First-principles data

KNa2PO3S (space group Cm), neutral P vacancy, 32-atom cell
functional: DFT (PBEsol)
net spin moment of the cell: 1 μB
largest spin moment on one atom: 0.027 μB

BaH4O3 (space group Pmc21), neutral H vacancy (site 3 of 3), 32-atom cell
functional: TASK
net spin moment of the cell: 1 μB
largest spin moment on one atom: 0.598 μB

Cu2CdSnSSe3 (space group Cm), Cl substituting for Se (site 2 of 2), 1 in 12
functional: r2SCAN meta-GGA
net spin moment of the cell: 1 μB
largest spin moment on one atom: 0.139 μB

GdFeO3-type TiYO3, substitutional tungsten impurity at the titanium site, 1 in 8
functional: WC
net spin moment of the cell: 8.036 μB

WAlO4 (space group C2/m), Mg substituting for W, 25% Mg
functional: r2SCAN meta-GGA
net spin moment of the cell: 0.000 μB
largest spin moment on one atom: 0.083 μB

SrO6Br2 (space group Cc), N substituting for O (site 6 of 6), 1 in 24
functional: WC
net spin moment of the cell: 1 μB
largest spin moment on one atom: 0.302 μB

inverse Heusler CoMn2Sb, neutral antimony monovacancy, 32-atom cell
functional: optPBE-vdW
remark: doubtful
net spin moment of the cell: 45.85 μB

Pb5Mg2S7 (space group C2/m), substitutional antimony impurity at the sulfur site (site 1 of 4), 1 in 21
functional: TASK
remark: doubtful: the moment doesn't fit the electron count, so bands are partly filled on this k-mesh
net spin moment of the cell: 0.798 μB
largest spin moment on one atom: 0.133 μB

Ba3MgFe2O9 (space group P-3m1), Ru substituting for Fe, 1 in 6
functional: r2SCAN meta-GGA
net spin moment of the cell: 0.000 μB
largest spin moment on one atom: 2.388 μB

CrNaK2H6 (space group Fm-3m), neutral chromium self-interstitial, 30-atom cell
functional: TASK
remark: doubtful: the cell, or its vacuum, may be too small for this result
net spin moment of the cell: 14.99 μB

Ba3VO5 (space group I4/mcm), neutral Ba vacancy (10-fold site), 36-atom cell
functional: r2SCAN meta-GGA
net spin moment of the cell: 1.994 μB
largest spin moment on one atom: 0.728 μB

Al5In2P4As3 (space group R3m), neutral arsenic monovacancy (site 3 of 3), 42-atom cell
functional: r2SCAN+rVV10
remark: doubtful
net spin moment of the cell: 1 μB